First-principles data

Crystal; System; Theory; Remark; lg(k/s⁻¹) for the reaction starting from the adsorbed state, 250 °C
OH-terminated amorphous HfO2 (6.7 OH nm⁻²); "reaction O-[C2H6ClSi]* + Hf(NMe2)4 → O-Hf(NMe2)3* + [C2H6ClSi]NMe2 (Hf(NMe2)4 = tetrakis(dimethylamido)hafnium) at a full inhibitor layer of dichlorodimethylsilane (bound by SiMe2Cl2 + H* → SiC2H6Cl* + HCl; 3.3 per nm²), less one molecule per cell,, at a gas pressure of 10 Pa, in a 1.19 nm² simulation cell"; transition-state theory on ωB97M-V//r²SCAN+rVV10; "not checked against measurements; an unconfirmed saddle; one patch of a glass that a learned potential made; with estimated vibrations"; -6.7